First-principles data

compound & symmetry & method & density of states within about 0.4 eV of the Fermi level [states/eV per atom] \\
\hline
La$_8$P$_3$NS$_3$ & R$\bar{3}$m & BEEF-vdW & 0.664 \\